DFT results

When VMo2Cr3 (Cmmm) is calculated with r2SCAN meta-GGA, the net moment is 0.13 μB/atom.

We ran r2SCAN meta-GGA on Ca2Ni3Si2 (C2/m) and found that its electrons per atom (filled shells, Ni 3d) is 9.0, its band centre from the Fermi level (filled shells, Ni 3d) is -2.04 eV, its electrons per atom (filled shells, Si 3p) is 3.5 and its band centre from the Fermi level (filled shells, Si 3p) is -3.39 eV.

When PbUSn2S6 (R3) is calculated with r2SCAN+rVV10, the volume is 26.4 Å³/atom.

We ran r2SCAN meta-GGA on SrTaTeO6 (P-31c) and found that its nearest neighbours (Ta–O) is 2.00 Å, its nearest neighbours (Te–O) is 2.03 Å and its nearest neighbours (Sr–O) is 2.58 Å.